crystal; system; theory; remark; pre-reaction adsorption energy (negative = favorable) [eV]
β-phase Si3N4 (0001) surface functionalized with NH2 at 6.0 groups/nm² and NH at 6.0 groups/nm²; "etch step (*N)ZrF3 + HCl(g) → *NH + ZrClF3(g) (HCl breaking the last Zr-N back bond; once the site has reacted with 2 HF; Zr in place of the reacting Si atom; the site also has a dative bond to *NH2), simulation cell of 1.50 nm²"; RPBE//r²SCAN+rVV10; "not checked against measurements; a lower adsorbed state, with the proton already passed, may exist"; -0.07